When Zr<sub>6</sub>Mo [R-3] is calculated with PET-OMat-S (machine-learned potential), the formation energy is 0.05 eV/atom.

When VRe [Imma] is calculated with revTPSS, the formation energy is -0.33 eV/atom.

When Cu<sub>2</sub>HgZrS<sub>2</sub>Te<sub>2</sub> [C2] is calculated with DFT (LDA) (remark: doubtful: it includes the strain energy of another functional's geometry), the formation energy is -0.44 eV/atom.

When GeIrSi [Pnma] is calculated with DFT (LDA) (remark: doubtful: it includes the strain energy of another functional's geometry), the formation energy is -0.32 eV/atom.

We ran rMS-RPBEl on BaOsF<sub>6</sub> [R-3m] (remark: doubtful: it includes the strain energy of another functional's geometry) and found that its formation energy is -2.29 eV/atom.

We ran DFT (LDA) on Ta2Ti2Cu3 [P3m1] (remark: doubtful: it includes the strain energy of another functional's geometry) and found that its formation energy is -0.02 eV/atom.

We ran DFT-PBEsol on TaPt<sub>3</sub> [Fm-3m] and found that its formation energy is -0.42 eV/atom.

When CaAlBr6 [Fm-3m] is calculated with MACE-MPA-0 (machine-learned potential), the formation energy is -1.28 eV/atom.

We ran DFT-r2SCAN on La<sub>3</sub>Pd<sub>2</sub>O<sub>7</sub> [I4/mmm] and found that its formation energy is -2.36 eV/atom.

When TaSi<sub>2</sub>C<sub>3</sub> [P3m1] is calculated with DFT-r2SCAN (remark: doubtful: it includes the strain energy of another functional's geometry), the formation energy is 0.52 eV/atom.

When Ti<sub>6</sub>W<sub>5</sub>Al [Immm] is calculated with SevenNet-l3i5 (machine-learned potential), the formation energy is -0.22 eV/atom.

When In<sub>3</sub>Lu<sub>4</sub>Ga [P4/mmm] is calculated with PET-OMAD-S (machine-learned potential), the formation energy is -0.54 eV/atom.

We ran PET-MAD-S 1.6+D3(BJ) (machine-learned potential) on K<sub>2</sub>Na<sub>2</sub>PoSe [P4/nmm] and found that its formation energy is -1.22 eV/atom.

When Co<sub>5</sub>GaAl<sub>4</sub> [P4/mmm] is calculated with DFT (LDA) (remark: doubtful: it includes the strain energy of another functional's geometry), the formation energy is -0.62 eV/atom.

When MgHg<sub>2</sub>Te<sub>3</sub> [Cc] is calculated with WC (remark: doubtful: it includes the strain energy of another functional's geometry), the formation energy is -0.34 eV/atom.

When Cs<sub>2</sub>KHfOF<sub>5</sub> [I4mm] is calculated with DFT (LDA) (remark: doubtful: it includes the strain energy of another functional's geometry), the formation energy is -3.34 eV/atom.

When C<sub>2</sub>HgN<sub>2</sub>Se<sub>2</sub> [Cmce] is calculated with r2SCAN+D3(BJ), the formation energy is 0.63 eV/atom.

When Ba<sub>4</sub>CuAgSb<sub>2</sub>O<sub>8</sub> [I4/mmm] is calculated with DFT-PBEsol, the formation energy is -1.66 eV/atom.

We ran AM05 on TlInAl2Po4 [P4/mcc] (remark: doubtful: it includes the strain energy of another functional's geometry) and found that its formation energy is -0.19 eV/atom.

We ran DFT-r2SCAN on LaNbB<sub>4</sub> [P6/mmm] and found that its formation energy is -0.64 eV/atom.

We ran RPA@PBEsol on TiN [P-6m2] (remark: doubtful: it includes the strain energy of another functional's geometry) and found that its formation energy is -1.39 eV/atom. In experiments on TiN (Fm-3m), the formation enthalpy is -80 kcal/mol (298 K).

We ran PET-OMat-S (machine-learned potential) on Rb<sub>2</sub>K<sub>2</sub>ZnP<sub>2</sub> [R-3m] and found that its formation energy is -0.39 eV/atom.

We ran DFT-HSE06 on Co<sub>3</sub>PdMn<sub>2</sub> [Amm2] (remark: doubtful: it includes the strain energy of another functional's geometry) and found that its formation energy is 0.27 eV/atom.

We ran LAK on Cs5KSb2 [P-6m2] (remark: doubtful: it includes the strain energy of another functional's geometry) and found that its formation energy is -0.48 eV/atom.

We ran PET-OMat-S (machine-learned potential) on WIrCu [I4mm] and found that its formation energy is 0.07 eV/atom.

When AgCo2Sn4 [R-3m] is calculated with DFT (LDA), the formation energy is -0.02 eV/atom.

When WSn<sub>3</sub>S<sub>4</sub>Se<sub>4</sub> [R3m] is calculated with SevenNet-l3i5 (machine-learned potential), the formation energy is -0.38 eV/atom.

We ran PBEsol+D3 on Cs<sub>2</sub>MgGeS<sub>4</sub> [I-42m] and found that its formation energy is -1.16 eV/atom.

We ran optB88-vdW on MoRu3Si2 [P4/mmm] and found that its formation energy is -0.34 eV/atom.

We ran SCAN+rVV10 on TlNbF<sub>8</sub> [Amm2] and found that its formation energy is -2.76 eV/atom.

When Sc<sub>2</sub>Ag<sub>2</sub>Cu<sub>2</sub>MgIn [P-4m2] is calculated with DFT (LDA), the formation energy is -0.32 eV/atom.

We ran vdW-DF-C09 on Ag<sub>4</sub>SnTe<sub>4</sub> [I-42m] (remark: doubtful: it includes the strain energy of another functional's geometry) and found that its formation energy is 0.16 eV/atom.